Crystal; Symmetry; Case; Functional; Remark; Result
tetragonal Sn2AuPdLa; P4/nmm, #129; -0.75% uniaxial strain along [110]; DFT (PBEsol); -; volume per atom 23 A^3/atom
hcp Fe; P63/mmc; +2.4% shear strain between [11-20] and [1-100]; HSE06 hybrid DFT; -; "DOS near EF (about ±0.2 eV) 0.818 states/eV per atom; average electron speed at the Fermi level 5.162 10⁵ m/s; E(ε) − E(0) 4.354 meV/atom; shear stress component 5.769 GPa"
hexagonal boron nitride; P-6m2, #187; +2% uniaxial strain along [1-100]; GFN1-xTB (tight binding); -; "E(ε) − E(0) 8.658 meV/atom; σ (uniaxial, tension positive) 14.86 GPa"
trigonal Sn2PdNi2; P3m1, #156; +0.5% biaxial strain in the (0001) plane; MACE-MPA-0 (machine-learned potential); -; "E(ε) − E(0) 0.700 meV/atom; ⟨σ∥⟩ (tension positive) 1.321 GPa"
tetragonal ordered ZnSe0.2Te0.8; I-4, #82; -; DFT (PBEsol); without LO-TO splitting; highest-frequency Γ mode without LO–TO splitting 206 cm⁻¹
U2BiN2; I4/mmm; -; HSE06 hybrid DFT; -; net spin moment 0.7 μB per atom
tetragonal TaCo2Si2; I4/mmm, #139; +1.2% biaxial strain in the (100) plane; DFT (PBEsol); -; volume per atom 13 A^3/atom
triclinic Zn2CuP2O8; P-1, #2; -3.6% biaxial strain in the (100) plane, other dimensions held; DFT (PBEsol); -; net spin moment 0.1 μB per atom